LDA gives TiNbC2 (space group P-6m2) a cell volume per atom of 12.3 Å^3/atom.